First-principles data

Q: What does r2SCAN give for keithconnite (Pd20Te7)?
A: The Pd–Te nearest-neighbor distance is 2.64 Å.

Task: estimate the r2SCAN+U result for triclinic FeSn(BO3)2 in P-1, No. 2.
Answer: E_hull 0.0 meV atom⁻¹, density 4.92 g cm⁻³ and SOC-corrected formation energy -2.258 eV per atom

Q: What does r2SCAN give for Al2SiO4F2 in Pnma (at 600 K)?
A: The 50% thermal conductivity accumulation frequency at 100 nm grain size is 134 cm-1 and the 90% thermal conductivity accumulation frequency at 100 nm grain size is 394 cm-1.

Task: estimate the r2SCAN+rVV10 and r2SCAN result for rhombohedral SiP2Se6 in R3, No. 146.
Answer: maximum longitudinal piezoelectric stress coefficient 0.15 C/m2, largest longitudinal piezoelectric charge coefficient 3.6 pC/N, maximum shear piezoelectric response d_shear 7.3 pC/N, magnitude of dh 0.2 pC/N, highest longitudinal piezoelectric coefficient g 33.0 mV m/N and largest electromechanical coupling k_t² 0.2 %